Q: What does DFT-r2SCAN give for the CoYSi (101̄1) surface in P6₃/mmc?
A: The surface energy is 1.39 J/m2.

Task: estimate the r2SCAN+U result for SrMn(CO3)2 in P-31c.
Answer: calculated band gap 4.28 eV

Task: estimate the DFT-r2SCAN result for HfTcSb in F-43m.
Answer: shear modulus 30 GPa and Young's modulus 83 GPa

Q: What does DFT-r2SCAN give for potassium permanganate (KMnO₄) in Pnma?
A: The density is 2.79 g/cm³ and the cohesive energy is 4.13 eV/atom.
In experiments on KMnO4 (Pnma), the density is 2.7 g/cm³ (293 to 298 K) and the cohesive energy is 2203.8 kJ/mol (enthalpy of atomisation at 298 K).